Calculated properties

formula & space group & theory & bulk modulus B$_0$ [GPa] \\
\hline
tetragonal ScPtPd$_2$ & P4/mmm, No. 123 & r2SCAN & 178 \\